crystal  symmetry  system  method  volume [A^3/atom]
trigonal ordered GaP₀.₅As₀.₂₅Sb₀.₂₅  No. 156  -  r2SCAN meta-GGA  22.9
rhombohedral Au₃GeSr₂  No. 166  -1.5% (0001) biaxial strain  r2SCAN meta-GGA  22.3